Computed values

Formula, Symmetry, Case, Functional, Remark, Result, experiment
Sn2FeMgO6, R3, -, DFT (r2SCAN), "doubtful: the run may have ended in a false, metastable or unconverged electronic or spin state", average DOS within approximately ±0.4 eV of the Fermi level 0.285 states/eV per atom; spin polarization near the Fermi level -94.91 %; largest atomic spin magnetic moment 3.588 μ_B, -
ordered Mg0.25Cd0.5Zn0.25Te, P1, -, DFT (r2SCAN), -, theoretical largest Eg near the Fermi energy 1.747 eV; theoretical E_LUMO − E_HOMO 1.747 eV, -
Al3RhLa3Ge2, P-62m, "(10-10) facet, 18.7 Å film", DFT (PBEsol), -, theoretical band gap 0.0 eV, -
In4Ag2RhBa, R-3m, "(11-20) facet, 9.2 Å film", DFT (PBEsol), -, average DOS within approximately ±0.2 eV of the Fermi level 0.528 states/eV per atom, -
MoW2ZrS8, Pmm2, -, rSCAN, -, average DOS within approximately ±0.4 eV of the Fermi level 0.248 states/eV per atom, -
TaSiC2, Cm, "(010) surface, 6.5 Å film", SOGGA, doubtful, workfunction 4.1 eV, -
ordered AlP0.5As0.5, R-3m, -, DFT (PBEsol), -, formation energy from the elements -0.3 eV atom⁻¹, -
2H-ZnSe, -, -, hybrid DFT (HSE06), -, theoretical largest Eg near the Fermi energy 2.574 eV; theoretical E_LUMO − E_HOMO 2.574 eV, "band gap 2.8 eV (wurtzite, 300 K, direct)"